Computed values

At the DFT-LDA level, NiAs-type NbS in P63/mmc shows a D(E) averaged from about 0.2 eV below to about 0.2 eV above EF of 0.648 states/eV per atom and an average electron speed at the Fermi level of 5.449 10⁵ m/s.